Computed values

When Al on B's site next to N on B's site in h-BN in P63/mmc (at the measured lattice, charge 0) is calculated with r²SCAN (remark: such values missed their lab check), the defect-induced change in the 1s binding energy of one nitrogen atom 3.0 Å from the center of the defect (initial-state model, relative to the perfect crystal) is 1.43 eV.